crystal  case  functional  remark  stable charge q for E_F at the VBM of monoclinic HfO₂ [e]  stable charge with the Fermi level at the CBM of monoclinic HfO₂ [e]
near-interfacial V_O defect containing 2 added H atoms, m-HfO₂(001) on a-SiO₂  0.5 Å into the monoclinic HfO2 from interface 2  r2SCAN meta-GGA  one site in one model; shallow levels aren't counted; the passivant doesn't stay bonded at the defect; a nearby site is lower; a lower state of another sort isn't counted; includes a wider rearrangement of the stack  4  0.00